- Hf2Au2In (101) [P42/mnm], 10.2 Å film: vdW-DF-cx work function Φ 3.71 eV
- Ga3PAs2, (010)-cut slab, about 10 Å thick ({10-10} on the underlying hexagonal axes), with Bi for the outermost As: TASK work function Φ 3.08 eV